compound & case & functional & bandgap computed using the RPBE functional [eV] & experiment \\
\hline
InAs & compare: elements & RPBE & 0.00 & band gap = 0.36 eV (cubic, 300 K) \\